Compound & Case & Theory & Remark & ε(+2/0) − E_VBM of bixbyite In2O3 [eV] \\
\hline
interstitial O atom close to the interface of a-Al2O3 with bixbyite-type In2O3(001) & 0.0 Å into the amorphous Al2O3 from interface 2, bonded to 1 Al + 1 In + 1 O at charge +2, bonded to 4 In at charge -2 & r²SCAN & one site in one model; the glass itself may hold the carrier; not converged with the cell's size; the same calculation in HSE06 missed its lab check & 0.60 \\